{"compound": "Y-doped polar orthorhombic (Pca2_1) Hf₀.₅Zr₀.₅O₂ with Y on 6.25% of cation sites, compensating vacancies on 1.56% and uncompensated vacancies on 3.12% of the O sites", "system": "stress-free, Hf₁₅Zr₁₅Y₂O₆₁ SQS supercell, one configuration", "method": "HSE06 on r²SCAN+rVV10 geometries", "remark": "not checked against measurements", "calculated band gap (counting any defect levels) [eV]": 1.9}
{"compound": "monoclinic ZrO₂", "system": "Ir-on-Zr substitution", "method": "HSE", "remark": "spin-orbit coupling matters here, and is left out; less sure for a partly filled d or f shell; the host's gap may be too narrow", "ε(-/3-) − Ev [eV]": 4.22, "Ec − ε(-/3-) [eV]": 1.04}
{"compound": "2H-MoS₂", "space_group": "P6₃/mmc, hexagonal", "system": "Li-on-Mo substitution", "method": "r²SCAN+rVV10 with HSE06 band edges", "ε(0/-) − Ev [eV]": 0.29, "Ec − ε(0/-) [eV]": 1.19}
{"compound": "wurtzite AlN carrying Si on the cation sublattice at 4.17% site occupancy and C on the anion sublattice at 4.17% site occupancy", "system": "zero stress, one Al₄₆Si₂C₂N₄₆ special quasirandom structure (SQS), single-domain", "method": "r²SCAN+rVV10", "remark": "not checked against measurements", "stiffness coefficient C11 [GPa]": 410, "stiffness coefficient C12 [GPa]": 139, "stiffness coefficient C13 [GPa]": 106, "stiffness coefficient C33 [GPa]": 384, "stiffness coefficient C44 [GPa]": 123}
{"compound": "gas-phase reaction WI6 + H2O → WI5(OH) + HI", "method": "CCSD(T)//PBE0-D3(BJ)", "remark": "not checked against measurements", "reaction enthalpy at 298 K [kJ mol⁻¹]": -6.0}
{"compound": "hydroxylated m-HfO₂ (001) surface, bridging OH density 7.6 nm⁻²", "system": "etch step *Hf + *OH + HF(g) + H2O(g) → *Hf-F + H2O(g) + H2O(g) (HF turning OH into H2O, with H2O as the proton's relay), 1.06 nm^2 surface supercell", "method": "HSE06-D3(BJ)//r²SCAN+rVV10", "remark": "not checked against measurements; a lower path may exist; the barrier may be largely the molecule's release from another site", "activation energy from the adsorbed state [eV]": 0.15, "ETS relative to the separated reactants [eV]": -1.33, "backward barrier from the adsorbed product state [eV]": 0.25}
{"compound": "an O vacancy with added 2 H near the interface of monoclinic HfO2(001) on amorphous SiO2", "system": "1.5 Å into the monoclinic HfO2 from interface 1", "method": "HISS", "remark": "one site in one model; a metastable level in HSE06; the same calculation in HSE06 missed its lab check", "(+2/+1) charge transition level above the VBM of monoclinic HfO₂ [eV]": 5.29, "(+1/0) charge transition level above the VBM of monoclinic HfO₂ [eV]": 3.48}
{"compound": "α-cristobalite SiO₂(101) surface with a single-silanol density of 4.9 nm⁻²", "system": "reaction O-Hf(C5H5)(NMe2)2* + O3 → O-Hf(NMe2)2(C5H5O3)* (oxidant's insertion; following O-H* + HfCp(NMe2)3 → O-Hf(C5H5)(NMe2)2* + HNMe2; the grafted Hf is bonded to one O of the surface), periodic surface cell, 1.63 nm²", "method": "HSE06-D3(BJ)//r²SCAN+rVV10", "remark": "not checked against measurements; a lower path may exist; a spin crossing wasn't calculated; one determinant describes ozone poorly", "TS energy vs. separated reactants [eV]": 0.21, "backward reaction barrier [eV]": 1.03}